DFT results

r2SCAN predicts that the (110) face of CaInAs (calcium indium arsenide) [P4/nmm, no. 129] (d_slab = 11.7 Å) has a density of states within about 0.2 eV of the Fermi level of 0.243 states/eV per atom. HSE06 predicts that a neutral platinum vacancy defect (Vac_Pt) in Rh2PtSn intermetallic [P4/mmm, no. 123] (32-site supercell) has a density of states within about 0.4 eV of the Fermi level of 0.530 states/eV per atom. HISS+SOC gives a (100) film of CoGe2 (about 7 Å thick) a computed band gap of 0.00 eV. PBEsol predicts that a neutral antimony vacancy defect (Vac_Sb) in Ga1 Ge1 Sb1 [P-3m1, no. 164] (24-atom simulation cell, with respect to the elemental phases) has a defect formation energy of 2.14 eV.